CoNiCu2 [No. 187]; DFT (r2SCAN); magnetic moment: 0.45 μB per atom
BaCrS2 [P4/nmm], -3% biaxial strain in the (001) plane; DFT (r2SCAN); magnetic moment: 1.00 μB per atom